Computed values

Task: estimate the r2SCAN result for intermetallic Zr₃Fe₂Pd in P4/mmm, no. 123.
Answer: Bader volume averaged over Zr sites 14.8 Å3, Bader volume averaged over Fe sites 18.5 Å3 and Bader volume averaged over Pd sites 22.2 Å3

Q: What does r2SCAN give for yttrium copper gallium germanide (Y₂Cu₄GaGe₃) in P4̄m2, no. 115?
A: The first-neighbor distance r(Cu–Ge) is 2.35 Å, the first-neighbor distance r(Cu–Ga) is 2.45 Å and the first-neighbor distance r(Y–Ge) is 3.07 Å.

Q: What does r2SCAN give for 99Ru Mössbauer spectroscopy of intermetallic La₂RuAu in P4/mmm, no. 123?
A: The Ru isomer shift relative to Ru metal is -0.01 mm/s, the e²qQ for Ru is 0.06 mm/s, the main component Vzz of the EFG tensor at Ru is 0.72 ×10²¹ V/m² and the ηQ(Ru) is 0.00.

Q: What does r2SCAN give for TiNbSn in P63/mmc?
A: The unscreened Drude plasma energy is 3.73 eV, the lowest of the three principal unscreened plasma energies is 3.16 eV, the lowest plasmon energy is 17.96 eV, the solar absorptance of an opaque sample is 43 %, the daylight transmittance of a 10 nm film is 21 % and the spectral width of the indefinite-permittivity range is 0.00 eV.

Q: What does r²SCAN+U give for barium neptunium chloride (BaNpCl₆) in R3̄, no. 148?
A: The mean atomic volume is 33 Å³ per atom.

Q: What does r2SCAN give for hafnium vanadium gold nitride (Hf₂VAuN) in P4/mmm, no. 123?
A: The V-site μ_spin magnitude (incl. SOC) is 1.55 μ_B.

Q: What does r2SCAN give for calcium vanadium oxide (Ca₄V₂O₉) in P3̄c1, no. 165?
A: The computed Eg is 2.4 eV.

Task: estimate the r2SCAN result for strontium rhodium palladium arsenide (Sr₂RhPd₃As₄) in P4̄m2, no. 115.
Answer: main component Vzz of the EFG tensor at Sr 0.32 ×10²¹ V/m², ηQ(Sr) 0.82, size of the Sr NMR quadrupolar coupling CQ 2.37 MHz, highest ν_NQR(Sr) 0.373 MHz, main component Vzz of the EFG tensor at Rh 0.14 ×10²¹ V/m² and ηQ(Rh) 0.00